{"formula": "ordered In0.5Al0.5N(100) slab", "sg": "#33", "case": "t_film = 8.6 Å", "xc": "HSE12s", "E_vac − E_CBM [eV]": 3.74}
{"formula": "BaPtZn", "sg": "#194", "case": "Rb_Ba, 1 out of 8", "xc": "vdW-DF3-opt1", "remark": "doubtful", "density of states N(E) averaged over approximately E_F ± 0.4 eV [states/eV per atom]": 0.338}
{"formula": "V5GaAl2(100) slab", "sg": "#139", "case": "t_film = 7.3 Å", "xc": "DFT (LDA)", "density of states N(E) averaged over approximately E_F ± 0.2 eV [states/eV per atom]": 0.939}
{"formula": "Ti2NbGe6", "case": "(001) film, thickness ≈ 14 Å, indexed as {0001} in the underlying hexagonal cell", "xc": "DFT-PBEsol", "a-axis lattice constant [Å]": 4.901, "lattice constant b [Å]": 8.475, "mean NN distance [Å]": 2.631, "thickness between the outermost atoms [Å]": 11.44}
{"formula": "PdAu3", "sg": "P63/mmc", "case": "(0001) surface, 9.4 Å film", "xc": "DFT-HSE06", "remark": "doubtful", "density of states N(E) averaged over approximately E_F ± 0.2 eV [states/eV per atom]": 0.268}
{"formula": "Ti2WSi2", "sg": "#127", "xc": "OFR2", "density of states N(E) averaged over approximately E_F ± 0.4 eV [states/eV per atom]": 0.454}
{"formula": "Y2Rh3PdGa4", "sg": "#21", "case": "La_Y, 1 out of 6", "xc": "DFT-HSE06", "density of states N(E) averaged over approximately E_F ± 0.4 eV [states/eV per atom]": 0.424}
{"formula": "MnPdS2(11-20) slab", "sg": "#166", "case": "t_film = 6.2 Å", "xc": "DFT-PBEsol", "net magnetization [μB per atom]": 0.57}
{"formula": "TaV3Fe4P4", "sg": "#6", "xc": "PET-OMat-S (machine-learned potential)", "formation energy per atom [eV atom⁻¹]": -0.81}
{"formula": "FeIr8", "sg": "I4/mmm", "case": "(100) surface, 8.1 Å film", "xc": "MACE-MPA-0 (machine-learned potential)", "surface formation energy [J/m^2]": 2.91}
{"formula": "Rh7Sn", "sg": "#225", "xc": "DFT-PBEsol", "density of states N(E) averaged over approximately E_F ± 0.4 eV [states/eV per atom]": 1.094}
{"formula": "NbVO5", "sg": "#11", "xc": "r2SCAN+rVV10", "direction-averaged hole mass m_h (harmonic mean) [mₑ]": 2.028}
{"formula": "Sc2RuPd(110) slab", "sg": "#123", "case": "t_film = 4.6 Å", "xc": "PET-MAD-S 1.6 (machine-learned potential)", "surface formation energy [J/m^2]": 1.73}
{"formula": "CaSb3", "sg": "#12", "xc": "PBEsol+D3(BJ)", "density of states N(E) averaged over approximately E_F ± 0.4 eV [states/eV per atom]": 0.236}
{"formula": "BaFeNiP2", "sg": "#44", "xc": "DFT-PBEsol", "density of states N(E) averaged over approximately E_F ± 0.4 eV [states/eV per atom]": 0.671, "maximum local spin moment [μ_B]": 1.131}
{"formula": "Te", "sg": "P3121", "case": "(0001) surface, 6.0 Å film", "xc": "DFT-PBEsol", "E_vac − E_CBM [eV]": 4.90, "measured": "Te (P3121): electron affinity = 4.6 eV"}
{"formula": "Ba2ZnGa4Ge3", "sg": "#115", "case": "Zn_Ga[0] (site 3 of 3), calculated in a cell of 30 atoms", "xc": "r2SCAN+SOC", "density of states N(E) averaged over approximately E_F ± 0.4 eV [states/eV per atom]": 0.283}
{"formula": "Ca2Cu3Ga", "sg": "#194", "xc": "DFT-r2SCAN", "a-axis lattice constant [Å]": 5.355, "unit cell dimension c [Å]": 8.541}
{"formula": "MnCoCuAl", "sg": "#216", "xc": "MACE-MPA-0 (machine-learned potential)", "energy relative to the composition-weighted average of MnCo2Al and MnCu2Al in their Fm-3m forms [meV/atom]": 45.77}
{"formula": "Hf3IrAl3Si2", "sg": "#157", "xc": "DFT-HSE06", "density of states N(E) averaged over approximately E_F ± 0.4 eV [states/eV per atom]": 0.450}
{"formula": "Zr4NiZn3", "sg": "#123", "case": "Cu_Zn (site 2 of 2), 1 out of 12", "xc": "vdW-DF2", "remark": "doubtful: it includes the strain energy of another functional's geometry", "substitution energy [eV]": 0.15}
{"formula": "TiNb3Co8", "sg": "#156", "case": "Sn_Nb (next to 12 Co and 4 Nb), 1 out of 9", "xc": "DFT-r2SCAN", "remark": "doubtful", "a-axis lattice constant [Å]": 4.787, "unit cell dimension c [Å]": 7.795, "average distance from the dopant site to its 16 nearest neighbors [Å]": 2.854, "ΔV_atom/V_atom [%]": 0.223}
{"formula": "Ir2ZnGa", "sg": "#65", "xc": "DFT-PBEsol", "density of states N(E) averaged over approximately E_F ± 0.4 eV [states/eV per atom]": 0.281, "G_H [GPa]": 105.5, "E_VRH [GPa]": 276.6, "ν (Hill average)": 0.311, "polycrystalline longitudinal elastic wave velocity v_l [km s⁻¹]": 4.909, "v_t (polycrystal) [km s⁻¹]": 2.570}
{"formula": "Ti3MnPd4(110) slab", "sg": "#123", "case": "t_film = 10.9 Å", "xc": "DFT-PBEsol", "net magnetization [μB per atom]": 0.08}